Computed values

Crystal	Symmetry	System	Method	Volume per atom [Å3/atom]
SrCu2SiS4	P-42c	at 1.5 GPa	DFT-HSE06	21